Computed values

We ran r2SCAN+rVV10//rev-vdW-DF2 on the reaction Ru(cyclo[CH2CHCHCHCHCH])(C6H6)* → Ru(C6H6)* + cyclo[CH2CHCHCHCHCH]* on Ru/Si-terminated CsCl-type RuSi(110) (remark: the same calculation in rev-vdW-DF2 missed its lab check) and found that its E<sub>TS</sub> − E<sub>IS</sub>, with the adsorbed reactant as initial state is 1.09 eV.
When the band of the Ge-H stretch of GeH bonded to three Ge (2 modes per cell) at the reacting site after the step AsH3(g) → AsH2* + H* (at two bonded surface atoms (bare Ge and bare Ge)) on otherwise H-covered Ge(110) (1.4 nm² cell) is calculated with DFT-PBEsol (remark: the product may have lower forms), the intensity-weighted mean harmonic frequency is 1981 cm⁻¹.
We ran LC-ωPBE-D3(BJ)/SMD//B3LYP-D4 on the aqueous cleavage of the Si-N bond of Si(OH)3-NHSiH3 (a cluster model of silicon nitride) by H3PO4 with H3O⁺ (3 further explicit waters, etchant at 1 mol/L, its parts already together, associative path) (remark: this method missed its lab check; the change with temperature is unreliable; ωB97M-V's Si-N barriers are far below those from measured etch rates) and found that its decadic logarithm of the Eyring–Polanyi rate per bond in s⁻¹ at 80 °C with the pre-formed etchant complex at 1 mol dm⁻³ is 6.6 and its decadic logarithm of the Eyring–Polanyi rate per bond in s⁻¹ at 160 °C with the pre-formed etchant complex at 1 mol dm⁻³ is 5.8.
We ran HSE06+D3(BJ)//r2SCAN+rVV10 on adsorbed Zn cluster of size n = 2 on Si(111) whose top Si atoms each carry one H (lowest form found, unreacted with the surface) (remark: the same calculation in r2SCAN+rVV10 missed its lab check) and found that its per-atom dissociation energy of the supported cluster into isolated adatoms is 0.06 eV, its energy required to detach a single atom from the cluster onto the bare surface as an isolated adatom is 0.12 eV and its binding energy per atom relative to free atoms (positive = bound) is 0.31 eV.
We ran DFT (r2SCAN) on lithium tantalate (LiTaO<sub>3</sub>) (R3c) (LiNbO3-type structure, in biaxial tension in (10-10), equal strains in the plane, free along its normal) and found that its average biaxial true stress at 0.8% equibiaxial strain is 2.42 GPa, its average biaxial true stress at 2% equibiaxial strain is 5.78 GPa and its average biaxial true stress at 4% equibiaxial strain is 10.3 GPa.
We ran DFT-PBEsol on migration of the F<sub>O</sub>–Vac<sub>O</sub> pair in m-hafnium oxide (path: the lowest for long-range travel within one plane, charge +3) (remark: the pair may not be bound; not checked against measurements) and found that its migration energy is 1.36 eV.
When the reaction Ta(CH3O)3(NH3)* → Ta(CH3O)3(NH2)* + H* on N-terminated ε-TaN(10-11) is calculated with harmonic transition-state theory on RPBE//rev-vdW-DF2, the log10 of the forward rate coefficient in s⁻¹ at 200 °C is 13.0, the log10 of the forward rate coefficient in s⁻¹ at 300 °C is 13.1, the log10 of the forward rate coefficient in s⁻¹ at 400 °C is 13.1 and the log10 of the backward rate constant in site⁻¹ s⁻¹ at 300 °C and unit coverages is -4.8.
We ran r2SCAN with semicore states on an In atom (bonded to 5 O at 2.09 to 2.18 Å) (the higher in coupling of 2 such) in amorphous 2:1:3 indium-gallium-zinc oxide (defect-free, quenched sample 2) (remark: such values missed their lab check, which had only other elements; a learned potential made the glass) and found that its nuclear quadrupole interaction constant C_Q(¹¹⁵In) is 244 MHz.
When an F atom (bonded to Mo, and to In of the surface; one of 2 alike) of intact adsorbed MoF6 on non-crystalline InGaZnO<sub>4</sub> carrying 6.9 OH per nm² of surface (coverage 0.86 per nm²) is calculated with PBEsol ΔSCF on r2SCAN+rVV10 geometries (remark: not checked against measurements; one small patch, and a learned potential made the glass; the surface is metastable, as it has a lower form; at best metastable, as a reacted form is lower; a bond of the surface opens), the F 1s XPS chemical shift referenced to the F atom bonded to Mo in the free MoF<sub>6</sub> molecule is -3.79 eV.
When gaseous RuCpEt⁻ (doublet, anion of: (cyclopentadienyl)(ethyl)ruthenium) is calculated with ωB97X-D3(BJ), the zero-point energy correction is 3.943 eV.
We ran TASK on alpha-titanium (remark: not checked against measurements; the lattice has imaginary phonons at 295 K in one or more functionals) and found that its total Fermi surface area, summed over both spins is 24.8 Å⁻², its average Fermi velocity is 4.06 ×10⁵ m/s and its electronic density of states at the Fermi energy, N(E<sub>F</sub>) is 0.688 states/(eV atom).
We ran DFT (r2SCAN) on an O atom (bonded to 2 In, 1 Ga and 1 Zn; 3.35 Å from the defect) at an O vacancy (charge 0; the missing O was bonded to 1 In, 1 Ga and 1 Zn; nearest metals Zn at 1.5 Å, Ga at 1.7 Å, In at 2.7 Å, Zn at 3.2 Å and Zn at 3.4 Å) in amorphous 5:1:6 indium-gallium-zinc oxide (remark: such values missed their lab check; a learned potential made the glass; it may ionize in a larger cell) and found that its ¹⁷O NMR quadrupolar coupling parameter C_Q is 2.11 MHz and its asymmetry η<sub>Q</sub> of the quadrupole coupling tensor is 0.65.
When Magnéli phase O<sub>9</sub>Ti<sub>5</sub> is calculated with optB88-vdW//rev-vdW-DF2 (remark: not checked against measurements; its phonons are doubtful; open d shells are described poorly without a U; a lower electronic state may exist), the Δ<sub>f</sub>H at T = 298 K, harmonic, referenced to Ti(s) + O<sub>2</sub>(g) at p(O<sub>2</sub>) = 1 bar is -3.262 eV atom⁻¹.
We ran r2SCAN+rVV10 on the reaction N-H* + Ru(tmm)(CO)3 → N-Ru(CO)3(tmm·H)* (Ru(tmm)(CO)3 = tricarbonyl(trimethylenemethane)ruthenium) at a full inhibitor layer of hexafluoroacetylacetone (enol) (bound by Hhfac + NH2* → C5HO2F6* + NH3; 1.7 per nm²) on non-crystalline Si<sub>3</sub>N<sub>4</sub> with 4.3 surface NH<sub>2</sub> and 4.3 surface NH per square nanometer (1.16 nm² cell) (remark: not checked against measurements; its edge-sharing tetrahedra may be unusually reactive; one patch of a glass that a learned potential made; the slab has a lower form) and found that its ΔE<sub>rxn</sub> (separated reactants → adsorbed products) is 0.97 eV.
When one Cu atom on free-standing monolayer 1T-PtSe2 with one Se vacancy in the upper face is calculated with rev-vdW-DF2 on r2SCAN+rVV10 geometries (remark: not checked against measurements; the highest hop lies on one face, not in the crossing), the out-of-plane diffusion barrier across the sheet from the top side, from the landing site is 1.49 eV and the permeation barrier through the sheet from the lower side, relative to the adsorption site where the atom lands is 0.73 eV.
We ran DFT (r2SCAN) on a Ga vacancy defect next to a F atom occupying an O lattice site in beta-gallium oxide (in its lowest form at each charge) (remark: the supercell may bias an open shell's anisotropy; not checked against measurements) and found that its slope of the defect formation energy versus biaxial strain in the (001) plane (tensile positive) for charge state 0 is 99 meV/% and its strain coefficient of the formation energy for uniaxial stress along [100], tension positive, charge state q = 0 is -24 meV/%.
When a suspended (110)-oriented film, 1.12 nm in thickness, of molybdenum (Mo) (Im-3m) (5 atomic layers, with 7.1 F atoms/nm² adsorbed in an ordered layer on the top face, 300 K, current along [001]) is calculated with PBEsol on rescaled r2SCAN geometries (remark: not checked against measurements), the ballistic electrical conductance per unit width with a rigid -0.2 eV shift of the Fermi level is 15.8 G₀/nm, the ballistic electrical conductance per unit width with a rigid -0.1 eV shift of the Fermi level is 16.0 G₀/nm, the ballistic electrical conductance per unit width with a rigid +0.1 eV shift of the Fermi level is 15.7 G₀/nm and the ballistic electrical conductance per unit width with a rigid +0.2 eV shift of the Fermi level is 16.3 G₀/nm.
When L12 InMg<sub>3</sub> (r2SCAN structure) is calculated with HSE06 + Boltzmann transport with a constant mean free path (remark: the same calculation in r2SCAN missed its lab check; the mean Hall coefficient's sign depends on the scattering that is assumed), the weak-field ordinary Hall coefficient at 295 K is 0.078 ×10⁻¹⁰ m³/C.
We ran r2SCAN ΔSCF on r2SCAN+rVV10 geometries on a C atom (in C2H5; bonded to 3 H and C) of the adsorbed product of the step ZnEt2 → ZnEt* + Et* on clean Rh(111) surface (coverage 1.01 per nm²) (remark: its lab check passed, but had no case like this; the product may have lower forms) and found that its C 1s core-level binding energy (CLBE, Fermi-level reference, aligned to one measured peak) is 283.76 eV.
When the gas-phase dissociative ionization e⁻ + BH(OH) → B(OH)⁺ + H + 2 e⁻ is calculated with ωB97M-V//ωB97X-D3(BJ) (remark: not checked against measurements), the thermochemical threshold at 0 K is 11.95 eV.
When the reaction RuF<sub>2</sub>* + H* → RuF* + HF* on the Ru(0001) surface is calculated with harmonic transition-state theory on optB88-vdW//rev-vdW-DF2 (remark: the same calculation in rev-vdW-DF2 missed its lab check on barriers; a lower path, on which other bonds change too, may exist), the log10 of the site-normalized forward rate constant in s⁻¹ at unit coverages, 200 °C is 2.3, the log10 of the site-normalized forward rate constant in s⁻¹ at unit coverages, 300 °C is 4.4 and the log10 of the site-normalized forward rate constant in s⁻¹ at unit coverages, 400 °C is 5.8.
We ran r2SCAN on HSE06 geometries on a N atom occupying an O lattice site in zircon-type hafnium silicate (charge 0, spin 1/2, about Cs symmetry, nucleus: Si with 3 O at 1.62 Å and 1 N at 1.71 Å, 1.71 Å from the atom with the most spin) and found that its net unpaired spin inside the atomic Voronoi polyhedron is 0.010 electrons.
We ran transition-state theory on rev-vdW-DF2//r2SCAN+rVV10 on the reaction O-H* + MoCl5 → O-MoCl4* + HCl at a full inhibitor layer of ethanol (bound by EtOH + OH* → C2H5O* + H2O; 4.1 per nm²), less one molecule per cell, on amorphous TiO2 with 4.1 OH per nm² (1.46 nm² cell, gas at 10 Pa) (remark: not checked against measurements; from a constrained structure, not a true saddle; one patch of a glass that a learned potential made; the products lie above the transition state; with estimated vibrations) and found that its log k (base 10, k in s⁻¹) for the surface reaction from the adsorbed state at 400 °C is 5.1.
When one Ru atom filling a single Mo vacancy 3.1 Å beneath the Si-terminated (112) facet of tetragonal-phase MoSi<sub>2</sub> is calculated with r2SCAN+rVV10 on rescaled rev-vdW-DF2 geometries (remark: the same calculation in rev-vdW-DF2 missed its lab check on pure metals), the substitution energy of Ru for Mo relative to bulk Ru and bulk Mo is -0.07 eV and the energy of segregation from the corresponding site 5.0 Å deep to this site (negative if favorable) is -0.15 eV.